First-principles data

* hydroxylated (001) surface of monoclinic HfO2 with 7.6 bridging OH per nm², recoil ejection of Hf from the surface, kick along the outward normal to the Hf atom, which has 6 Hf-O bonds to the surface and lies 1.70 Å below the highest atom, 1.06 nm² cell at 0 K, one trajectory after a recoil of 12.63 eV, the departing fragment being the kicked atoms with any ligands that hung on them, less any that have broken away: r²SCAN molecular dynamics (remark: may be off, as the trajectory didn't conserve energy well) kinetic energy of the leaving fragment in the normal direction, t = 14.8 fs 10.18 eV, kinetic energy of the leaving fragment in the normal direction, t = 31.3 fs 7.31 eV, kinetic energy of the leaving fragment in the normal direction, t = 50.8 fs 5.24 eV, kinetic energy of the leaving fragment in the normal direction, t = 73.3 fs 3.40 eV, kinetic energy of the leaving fragment in the normal direction, t = 103.3 fs 1.87 eV, kinetic energy of the leaving fragment in the normal direction, t = 145.3 fs 0.88 eV